compound & symmetry & case & theory & result \\
\hline
monoclinic MgH$_{2}$Se$_{2}$O$_{8}$ & #14 & temp. 300 K & r2SCAN meta-GGA & phonon frequency below which 50% of the heat is carried for a grain size of 100 nm 58 cm-1 \\
Y2CoIrAl4 & Amm2 & - & r2SCAN meta-GGA & magnitude of e²qQ/h at the Ir site 139 MHz; highest nuclear quadrupole resonance frequency of iridium 69.8 MHz \\
triclinic Mn(SO$_{4}$)$_{2}$ & #2 & - & r²SCAN+U+rVV10 & bulk modulus 40 GPa \\
tetragonal Ru$_{2}$Pt & #139 & - & r2SCAN meta-GGA & EFG tensor eigenvalue V$_{zz}$ for Ru -0.25 ×10²¹ V/m²; magnitude of e²qQ/h at the Ru site 2.77 MHz; highest nuclear quadrupole resonance frequency of ruthenium 0.831 MHz; EFG tensor eigenvalue V$_{zz}$ for Pt 6.63 ×10²¹ V/m²; EFG asymmetry (Pt) 0.00 \\
orthorhombic Pd$_{2}$Au$_{2}$In$_{3}$ & #65 & - & r2SCAN meta-GGA & magnitude of e²qQ/h at the Au site 139 MHz; highest nuclear quadrupole resonance frequency of gold 77.5 MHz \\
triclinic NiSnOS & #2 & - & r2SCAN meta-GGA & 3d-projected electron count per Ni site in the occupied bands 8.5; normalized first moment of the occupied Ni 3d projected density of states about the VBM -2.48 eV; 5s-projected electron count per Sn site in the occupied bands 1.5; normalized first moment of the occupied Sn 5s projected density of states about the VBM -5.34 eV; 5p-projected electron count per Sn site in the occupied bands 1.4; normalized first moment of the occupied Sn 5p projected density of states about the VBM -3.47 eV \\
rhombohedral Gd$_{6}$OsO$_{12}$ & #148 & - & r2SCAN meta-GGA & EFG tensor eigenvalue V$_{zz}$ for Os -16.8 ×10²¹ V/m²; EFG asymmetry (Os) 0.90 \\
tetragonal CrPd$_{9}$Bi$_{2}$ & #123 & - & r²SCAN + SOC & m$_{L}$(Cr) with spins along the c direction 0.027 μB; m$_{L}$(Bi) with spins along the c direction 0.003 μB; orbital moment per Cr atom (M ∥ a) 0.039 μB \\